amorphous In-Zn oxide (In:Zn = 2:1), O atom (bonded to 3 In and 1 Zn; 2.87 Å from the defect) at an O vacancy (charge +2; the missing O was bonded to 2 In and 2 Zn; nearest metals Zn at 2.1 Å, In at 2.4 Å, Zn at 2.5 Å, In at 2.7 Å and In at 3.2 Å) by LAK on r2SCAN geometries (remark: such values missed their lab check; a learned potential made the glass) → quadrupole coupling C_Q of ¹⁷O 3.14 MHz
amorphous indium gallium zinc oxide with an atomic ratio of In:Ga:Zn = 4:1:1, O atom (bonded to 3 In and 1 Ga; 3.18 Å from the defect) at an O vacancy holding one H (charge +1; as H on metal; the missing O was bonded to 3 In; nearest metals In at 2.1 Å, In at 2.2 Å, In at 2.9 Å, In at 3.7 Å and In at 3.7 Å) by DFT (r2SCAN) (remark: such values missed their lab check; a learned potential made the glass) → quadrupole coupling C_Q of ¹⁷O -3.09 MHz, field-gradient asymmetry η 0.77
indium gallium oxide (amorphous, 1 In per 1 Ga), O atom (neighbours Ga at 1.83 Å (which has 3 O), Ga at 1.86 Å (4 O), In at 2.31 Å (6 O); 2.58 Å from the defect) at an O vacancy holding one H (charge -1; as H on metal; the missing O was bonded to 1 In and 2 Ga; nearest metals Ga at 1.7 Å, In at 2.0 Å, Ga at 3.0 Å, Ga at 3.5 Å and Ga at 3.5 Å) by HSE06 on r2SCAN geometries (remark: such values missed their lab check; a learned potential made the glass; it may ionize in a larger cell; metals trap two of the electrons, and in HSE06 such forms are almost never as stable as charge +1; includes a lasting rearrangement of the glass) → quadrupole coupling C_Q of ¹⁷O 5.28 MHz, field-gradient asymmetry η 0.38
amorphous indium gallium zinc oxide with an atomic ratio of In:Ga:Zn = 1:2:1, O atom (bonded to 3 Ga and 1 Zn; 2.93 Å from the defect) at an O vacancy holding one H (charge +1; as H on metal; the missing O was bonded to 1 In and 2 Ga; nearest metals Ga at 1.8 Å, In at 2.3 Å, Zn at 2.8 Å, Zn at 2.8 Å and Zn at 3.1 Å) by HSE06 on r2SCAN geometries (remark: such values missed their lab check; a learned potential made the glass) → quadrupole coupling C_Q of ¹⁷O -2.29 MHz
amorphous In-Ga oxide (In:Ga = 1:5), O atom (bonded to 1 In and 2 Ga; 3.09 Å from the defect) at interstitial H (charge -1; as a hydroxyl; nearest metals Ga at 2.6 Å, Ga at 2.7 Å, Ga at 2.8 Å, Ga at 2.9 Å and Ga at 3.0 Å) by HSE06 on r2SCAN geometries (remark: such values missed their lab check; a learned potential made the glass; metals trap two of the electrons, and in HSE06 such forms are almost never as stable as charge +1; includes a lasting rearrangement of the glass) → quadrupole coupling C_Q of ¹⁷O 5.85 MHz
amorphous In-Zn oxide (In:Zn = 1:1), O atom (bonded to 2 In and 2 Zn; 3.56 Å from the defect) (the higher in coupling of 2 such) at an O vacancy (charge +2; the missing O was bonded to 1 In and 2 Zn; nearest metals Zn at 2.0 Å, Zn at 2.1 Å, In at 2.2 Å, Zn at 3.4 Å and Zn at 3.6 Å) by DFT (r2SCAN) (remark: such values missed their lab check; a learned potential made the glass; the sign means little, as η is near 1) → quadrupole coupling C_Q of ¹⁷O 2.64 MHz, field-gradient asymmetry η 0.90
amorphous indium gallium zinc oxide with an atomic ratio of In:Ga:Zn = 1:4:1, O atom (bonded to 2 Ga and 1 Zn at 1.84 to 2.00 Å), defect-free, quenched sample 8 by LAK on r2SCAN geometries (remark: such values missed their lab check; a learned potential made the glass) → quadrupole coupling C_Q of ¹⁷O 4.97 MHz
amorphous In-Ga-Zn oxide (In:Ga:Zn = 3:1:1), O atom (bonded to 4 In; 3.14 Å from the defect) at an O vacancy (charge 0; the missing O was bonded to 1 In and 2 Ga; nearest metals In at 1.5 Å, Ga at 1.6 Å, Ga at 2.4 Å, Zn at 2.7 Å and In at 3.4 Å) by HSE06 on r2SCAN geometries (remark: such values missed their lab check; a learned potential made the glass) → quadrupole coupling C_Q of ¹⁷O 1.55 MHz
amorphous In-Ga-Zn oxide (In:Ga:Zn = 3:2:1), O atom (bonded to 1 In and 2 Ga at 1.86 to 2.24 Å), defect-free, quenched sample 5 by r2SCAN with semicore states (remark: such values missed their lab check; a learned potential made the glass) → quadrupole coupling C_Q of ¹⁷O 5.40 MHz
am-InGaZnO4, O atom (bonded to 1 In, 2 Ga and 1 Zn; 3.25 Å from the defect) at interstitial H (charge -1; as H on metal; nearest metals In at 1.8 Å, In at 2.2 Å, Zn at 2.4 Å, Ga at 3.1 Å and Ga at 3.3 Å) by LAK on r2SCAN geometries (remark: such values missed their lab check; a learned potential made the glass; usually not the lowest form at this charge; includes a lasting rearrangement of the glass) → quadrupole coupling C_Q of ¹⁷O -2.15 MHz
amorphous In-Ga-Zn oxide (In:Ga:Zn = 2:1:3), O atom (bonded to 2 In and 1 Zn at 1.97 to 2.15 Å), defect-free, quenched sample 4 by LAK on r2SCAN geometries (remark: such values missed their lab check; a learned potential made the glass) → quadrupole coupling C_Q of ¹⁷O 2.76 MHz
amorphous In-Ga-Zn oxide (In:Ga:Zn = 3:1:2), O atom (bonded to 2 In and 2 Zn; 3.52 Å from the defect) at an O vacancy holding two H (charge +2; as one H on metal and a hydroxyl; the missing O was bonded to 4 In; nearest metals In at 2.1 Å, In at 2.3 Å, In at 2.3 Å, In at 2.6 Å and Ga at 3.5 Å) by DFT (r2SCAN) (remark: such values missed their lab check; a learned potential made the glass) → quadrupole coupling C_Q of ¹⁷O 1.34 MHz, field-gradient asymmetry η 0.81